{"formula": "amorphous In-Zn oxide (In:Zn = 1:1)", "case": "O atom (bonded to 2 In and 2 Zn; 2.86 Å from the defect) at an O vacancy holding two H (charge +2; as one H on metal and a hydroxyl; the missing O was bonded to 3 In and 1 Zn; nearest metals Zn at 1.8 Å, In at 2.2 Å, In at 2.3 Å, In at 2.8 Å and In at 3.0 Å)", "xc": "LAK on r2SCAN geometries", "remark": "such values missed their lab check; a learned potential made the glass", "C_Q(¹⁷O) [MHz]": 1.49}
{"formula": "initially adsorbate-free Mo(100) slab with N added at an areal density of 15.2 nm⁻²", "case": "recoil ejection of MoN from the surface, kick along the outward normal to the group MoN as a whole with ligands that it shared with its neighbours, which has 8 Mo-Mo, 3 Mo-N and 2 N-Mo bonds to the surface and whose Mo lies 1.07 Å below the highest atom, 0.79 nm² cell at 0 K", "xc": "r2SCAN+rVV10 on r2SCAN geometries", "remark": "the same calculation in r2SCAN missed its lab check on differences between elements' cohesive energies", "frozen-geometry removal energy E_rem of neutral MoN [eV]": 10.68}
{"formula": "TiSi", "sg": "Pnma, #62", "case": "Sn interstitial (Sn_i)", "xc": "optB86b-vdW on r2SCAN geometries", "remark": "not checked against measurements; it pushes an atom of Si off its site", "Sn defect formation energy (reference: elemental bulk Sn) [eV]": 5.57}
{"formula": "diamond cubic Si", "sg": "Fd-3m", "case": "In on Si's site next to Pt on Si's site, in its lowest form at each charge", "xc": "DD-r2SCAN", "algebraically smallest eigenvalue of Pij, the elastic dipole tensor, in the 0 charge state (positive if the crystal expands) [eV]": 2.1, "middle principal value of the elastic dipole tensor Pij at q = 0 (positive = expands the crystal) [eV]": 4.1, "maximum eigenvalue of the elastic dipole tensor Pij for q = 0 (positive = expansive) [eV]": 12.5}
{"formula": "NH on NH-precovered Ru(10-15) (precoverage 8.9 nm⁻²)", "case": "1.35 nm² cell", "xc": "rev-vdW-DF2", "remark": "this method missed its lab check on clean surfaces; the layer rearranges into a higher form than its reference, and a lower one may exist", "formation energy w.r.t. NH3(g) + H2(g) [eV]": 0.19, "adsorption energy difference from the bare surface (positive if weaker) [eV]": 0.89}
{"formula": "ScN", "sg": "Fm-3m, #225", "case": "in tension along [100], other stresses relaxed", "xc": "r²SCAN", "remark": "past the first instability in r2SCAN", "frequency of the softest non-translational phonon mode in a small supercell under 5% tensile strain (negative values denote imaginary modes) [THz]": -1.95, "frequency of the softest non-translational phonon mode in a small supercell under 10% tensile strain (negative values denote imaginary modes) [THz]": -6.33, "frequency of the softest non-translational phonon mode in a small supercell under 15% tensile strain (negative values denote imaginary modes) [THz]": -8.38}
{"formula": "amorphous Ga-Zn oxide (Ga:Zn = 1:2)", "case": "O atom (neighbours Zn at 1.91 Å (which has 4 O), Zn at 1.96 Å (3 O), Zn at 2.00 Å (4 O), Zn at 2.14 Å (4 O); 2.91 Å from the defect) at an O vacancy (charge +2; the missing O was bonded to 3 Zn; nearest metals Zn at 1.8 Å, Zn at 1.9 Å, Ga at 3.0 Å, Ga at 3.1 Å and Ga at 3.2 Å), 1 eV broadening, energy scale calibrated to ZnO's measured peak", "xc": "r2SCAN with a full core hole", "remark": "such values missed their lab check; a learned potential made the glass; includes a lasting rearrangement of the glass", "energy of the 5th of 5 peaks in the oxygen K-edge X-ray absorption spectrum [eV]": 546.7}
{"formula": "H2 adsorbed on the H-precovered (17.9 nm⁻²), Co/Si-terminated CoSi(100) surface", "case": "1.17 nm² cell", "xc": "rev-vdW-DF2", "Bader net charge Q_ads [e]": -0.01, "change in work function due to adsorption [eV]": -0.01, "upper end of the adsorbate's harmonic vibrational spectrum [cm-1]": 4266}
{"formula": "ZrC", "sg": "Fm-3m, #225", "case": "interstitial Fe (Fe_i) diffusion", "xc": "PBEsol on r2SCAN geometries", "remark": "not checked against measurements", "Em (3D) [eV]": 0.80, "dissolution energy of Fe at the rate-limiting saddle point (reference: bulk iron) [eV]": 6.19}
{"formula": "amorphous Ga-Zn oxide (Ga:Zn = 1:5)", "case": "O atom (bonded to 1 Ga and 3 Zn at 1.84 to 2.04 Å), defect-free, quenched sample 5", "xc": "r²SCAN", "remark": "such values missed their lab check; a learned potential made the glass", "C_Q(¹⁷O) [MHz]": 3.07, "EFG tensor asymmetry": 0.73}
{"formula": "wurtzite GaN", "case": "S–vacancy defect pair (S_N–V_Ga), charge -1, C1 but nearly Cs symmetry, local vibrational mode: the 2nd highest of 4, in a phonon gap", "xc": "r²SCAN", "remark": "its lab check passed, but had no case like this", "harmonic wavenumber ν̃ [cm-1]": 388, "harmonic frequency with ³⁴S substituted for the defect's ³²S [cm-1]": 383}
{"formula": "clean 4H-SiC(11-20) after uptake of 3.7 HBr/nm²", "case": "1.07 nm² cell", "xc": "r2SCAN+rVV10", "mean Bader charge of added Br bonded to 1 Si [e]": -0.72, "⟨d(Br–Si)⟩ for added Br bonded to 1 Si [Å]": 2.253}